Simulation summary

Crystal  Space group  System  Method  Result
OSeZr  P213  temperature: 300  hybrid DFT (HSE06)  lattice thermal conductivity in its best direction at 300 K by the Boltzmann equation in HSE06 8.42 W/(m K); mean lattice thermal conductivity with one isotope of each element at 300 K by the Boltzmann equation in HSE06 8.72 W/(m K); share of the heat-carrying phonons' scattering that is by four-phonon collisions at 300 K by the Boltzmann equation in HSE06 2.0 %; free path beyond which half of the heat is carried at 300 K by the Boltzmann equation in HSE06 55.2 nm; lattice thermal conductivity along a at 300 K by the Boltzmann equation in HSE06 8.42 W/(m K); lattice thermal conductivity along b at 300 K by the Boltzmann equation in HSE06 8.42 W/(m K)
Cd4S5Zn  R3m  (11-20) slab  r2SCAN+rVV10  surface energy 0.54 J/m2
SeTa2  P4/nmm  -  anisotropic Eliashberg theory in PBEsol, with spin-orbit coupling  superconducting temperature by anisotropic Eliashberg theory, with spin-orbit coupling 4.4 K
stannite Cu2ZnGeS4  I-42m  -  an optimally tuned hybrid (PBE-based, with a spin-orbit correction)  calculated excess of the least direct gap over the band gap, by the optimally tuned hybrid 0.00 eV
Y5Au2  C2/c  (11-1) surface  DFT (r2SCAN)  work function 3.01 eV
Na2Pb(BO3)2  R-3  -  DFT (r2SCAN)  energy of formation -2.04 eV/atom
Ba2CuO3  Immm  -  r2SCAN+rVV10  energy of formation -2.25 eV/atom
O12Sr3V5  Ia-3d  -  r2SCAN+U with the gap of HSE06, with independent particles  film's extinction coefficient k at 365 nm 0.69; film's refractive index n at 365 nm 1.98
Li2Si3Sm2  Cmcm  (001) slab  DFT (r2SCAN)  surface energy 1.06 J/m2
Sr2Ca2Sb2O  I4/mmm  -  DFT (r2SCAN)  lattice thermal conductivity along a at 300 K by the Boltzmann equation in r2SCAN 4.85 W/(m K); lattice thermal conductivity along b at 300 K by the Boltzmann equation in r2SCAN 4.85 W/(m K); lattice thermal conductivity along c at 300 K by the Boltzmann equation in r2SCAN 2.06 W/(m K); free path beyond which half of the heat is carried at 300 K by the Boltzmann equation in r2SCAN 26.3 nm; mean lattice thermal conductivity with one isotope of each element at 300 K by the Boltzmann equation in r2SCAN 3.95 W/(m K); share of the heat-carrying phonons' scattering that is by four-phonon collisions at 300 K by the Boltzmann equation in r2SCAN 18.1 %
Hf3Sn  Cmcm  -  DFT (r2SCAN)  energy of formation -0.26 eV/atom
SrSmGa3O7  Cmm2  -  DFT (r2SCAN)  bulk modulus 108 GPa